[DLPNO-CCSD(T)/CBS//B3LYP-D4 plus ωB97M-V/SMD solvation] Si-O bond breaking by HF₂⁻(aq) in SiO₂ modeled as a SiF₃-OSiH₃ cluster, explicit solvation by 3 further H2O, 1 mol dm⁻³ etchant, by an associative mechanism (remark: this method missed its lab check; the change with temperature is unreliable; rough, as its top isn't a saddle): log10 of the Eyring rate per bond in s⁻¹ (80 °C, 1 mol/L of etchant) = 7.1